{"compound": "Ti3Pd3GeSi2", "space_group": "P-62m", "method": "r²SCAN", "nearest neighbours (Pd–Si) [Å]": 2.40, "nearest neighbours (Pd–Ge) [Å]": 2.54, "nearest neighbours (Ti–Ge) [Å]": 2.69}
{"compound": "Ga3CoYGe", "space_group": "I4mm", "method": "r²SCAN", "nearest neighbours (Co–Ge) [Å]": 2.23, "nearest neighbours (Co–Ga) [Å]": 2.28, "nearest neighbours (Y–Ge) [Å]": 2.94}
{"compound": "AuPt2La4", "space_group": "I41/amd", "method": "r²SCAN", "nearest neighbours (La–Pt) [Å]": 2.87, "nearest neighbours (La–Au) [Å]": 3.05}
{"compound": "Co2LaRaO5", "space_group": "C2/m", "method": "r2SCAN+U", "nearest neighbours (Co–O) [Å]": 1.84, "nearest neighbours (La–O) [Å]": 2.51, "nearest neighbours (Ra–O) [Å]": 2.83}
{"compound": "SnNa2TeO6", "space_group": "P-31c", "method": "r²SCAN", "nearest neighbours (Te–O) [Å]": 1.95, "nearest neighbours (Sn–O) [Å]": 2.06, "nearest neighbours (Na–O) [Å]": 2.29}
{"compound": "Pb5Sr3Li6", "space_group": "Immm", "method": "r²SCAN", "nearest neighbours (Li–Pb) [Å]": 2.86, "nearest neighbours (Li–Sr) [Å]": 3.41}
{"compound": "ScY2CaAs4", "space_group": "P2/m", "method": "r²SCAN", "nearest neighbours (Sc–As) [Å]": 2.82, "nearest neighbours (Y–As) [Å]": 2.86, "nearest neighbours (Ca–As) [Å]": 2.91}
{"compound": "Li2NiH5", "space_group": "Cmcm", "method": "r²SCAN", "nearest neighbours (Ni–H) [Å]": 1.49, "nearest neighbours (Li–H) [Å]": 1.83}